Computed values

When RbNa2UBr6 (R3, No. 146) is calculated with r²SCAN+U, the other spins edge below the valence band top is 2.38 eV and the other spins edge above the conduction band bottom is 0.20 eV.